Computed values

DFT-PBEsol gives N at the Σ3 (111)[1-10] symmetric tilt grain boundary in bcc Mo (1.45 solute atoms per nm²) (remark: the same calculation in r2SCAN missed its lab check) a segregation energy at the most stable site, relative to the most stable site in bulk Mo (negative = bound) of -2.42 eV.